Simulation summary

[vdW-DF2] MeSH adsorbed on Ru(0001), with a quarter layer of O in hcp hollows (2×2), coverage 0.99 per nm², intact: shortest bond length between an S atom of the adsorbate and an Ru atom of the surface = 2.54 angstrom